ScBi3As4 [C2] by r²SCAN+rVV10 → energy of formation -0.37 eV per atom
HfZrSnO5 [Pnma] by r²SCAN+rVV10 → energy of formation -3.17 eV per atom
In7Ge3 [P-3] by r2SCAN → energy of formation 0.03 eV per atom
CuSc<sub>2</sub>O<sub>4</sub> [P2<sub>1</sub>/c] by r2SCAN → energy of formation -2.92 eV per atom